DFT results

* Sc₈MnZn₂ in C2/m, #12: r2SCAN meta-GGA computed E_gap 0.00 eV